Simulation summary

Task: estimate the DFT (PBEsol) result for Cs2PuBr6 (P-3m1).
Answer: magnetic moment per atom 0.44 μB/atom

Task: estimate the hybrid DFT (HSE06) result for CeScSi (#139) (-3% equibiaxial strain in (001)).
Answer: magnetic moment per atom 0.62 μB/atom

Task: estimate the PBEsol0 result for MoSbF₆ (#148) (remark: doubtful: it relaxed to a cell whose proportions differ from the given one's by over 8%).
Answer: magnetic moment per atom 0.38 μB/atom

Q: What does r2SCAN+rVV10 give for Ba₂LaRuO₆ (#148) (-1.5% equibiaxial strain in (0001)) (remark: not the ground state)?
A: The magnetic moment per atom is 0.30 μB/atom.

Q: What does hybrid DFT (HSE06) give for Ba₂MnTeO₆ (#225) (+0.75% equibiaxial strain in (001)) (remark: not the ground state)?
A: The magnetic moment per atom is 0.50 μB/atom.

Q: What does SCAN+rVV10 give for MnRh (#221)?
A: The magnetic moment per atom is 2.06 μB/atom.

Task: estimate the DFT (r2SCAN) result for MnPtNi₂ (#12).
Answer: magnetic moment per atom 1.36 μB/atom

Task: estimate the r2SCAN+rVV10 result for dirubidium manganese tetrachloride (#139).
Answer: magnetic moment per atom 0.00 μB/atom

Task: estimate the DFT (r2SCAN) result for Au₂NiIn (#119) (with the lattice vectors of Au₂AgIn).
Answer: magnetic moment per atom 0.00 μB/atom

Task: estimate the MS2 result for NiCo₂Sn₂ (#187) (remark: not the ground state).
Answer: magnetic moment per atom 0.54 μB/atom

Task: estimate the DFT (LDA) result for Ba₂IrNi (#160).
Answer: magnetic moment per atom 0.00 μB/atom

Q: What does PBEsol+SOC give for CaRu3SnGe (P-6m2)?
A: The magnetic moment per atom is 0.14 μB/atom.

Q: What does DFT (r2SCAN) give for V₄SiTe₈ (#216)?
A: The magnetic moment per atom is 0.59 μB/atom.

Q: What does DFT (r2SCAN) give for V₂Zn₅In (#21)?
A: The magnetic moment per atom is 0.63 μB/atom.

Q: What does DFT (PBEsol) give for CoAuCu (#156)?
A: The magnetic moment per atom is 0.55 μB/atom.

Q: What does MVS give for VCo2Ga (Fm-3m)?
A: The magnetic moment per atom is 0.51 μB/atom.
In the lab, it shows a saturation moment per atom of 0.49 μB.

Task: estimate the WC result for AuMnO₂ (#12) (remark: not the ground state).
Answer: magnetic moment per atom 0.99 μB/atom

Q: What does PBEsol+SOC give for GdSnC (#129) (with the lattice vectors of GdSnO)?
A: The magnetic moment per atom is 2.22 μB/atom.

Task: estimate the DFT (PBEsol) result for Co₅PtNi₂ (#139).
Answer: magnetic moment per atom 1.26 μB/atom

Task: estimate the DFT (LDA) result for AgNi₇ (#123).
Answer: magnetic moment per atom 0.49 μB/atom

Task: estimate the hybrid DFT (HSE06) result for EuTi2Ir2 (I4/mmm) (on the lattice of CaTi2Ir2).
Answer: magnetic moment per atom 1.48 μB/atom

Task: estimate the DFT (PBEsol) result for BaMn2Bi2 (I4/mmm) (at 1.5 GPa).
Answer: magnetic moment per atom 0.00 μB/atom

Task: estimate the WC result for BaCuAgVS₄ (#5).
Answer: magnetic moment per atom 0.13 μB/atom

Q: What does TASK give for hexagonal gadolinium sesquioxide (#164) ([11̄00]–[0001] shear strain: +2.25%)?
A: The magnetic moment per atom is 2.80 μB/atom.

Q: What does hybrid DFT (HSE06) give for Mn2GaSi (Cmmm)?
A: The magnetic moment per atom is 2.01 μB/atom.

Q: What does rSCAN give for CsVSSe₂ (#2)?
A: The magnetic moment per atom is 0.20 μB/atom.

Q: What does r2SCAN-L give for MoAu₃ (#59)?
A: The magnetic moment per atom is 0.31 μB/atom.

Q: What does DFT (PBEsol) give for VRuAuZn (#216)?
A: The magnetic moment per atom is 0.32 μB/atom.

Q: What does DFT (r2SCAN) give for MnPtNi₂N (#123)?
A: The magnetic moment per atom is 0.19 μB/atom.

Q: What does hybrid DFT (HSE06) give for SrZrCo₂ (#123) (with the lattice vectors of CaZrCo₂)?
A: The magnetic moment per atom is 0.48 μB/atom.

Task: estimate the DFT (PBEsol) result for Zr₃ScFe₂Pd₂ (#107).
Answer: magnetic moment per atom 0.14 μB/atom

Q: What does HSE12 give for Pd₃FeAg₂ (#123) (remark: doubtful: it relaxed to a cell whose proportions differ from the given one's by over 8%)?
A: The magnetic moment per atom is 0.69 μB/atom.